Computed values

Ir<sub>2</sub>Sc<sub>3</sub>Ge<sub>3</sub> (Cmcm), (010) slab by r²SCAN => surface energy 1.2 J/m²
ZnYAsO (P4/nmm), (102) slab by r²SCAN => surface energy 0.7 J/m²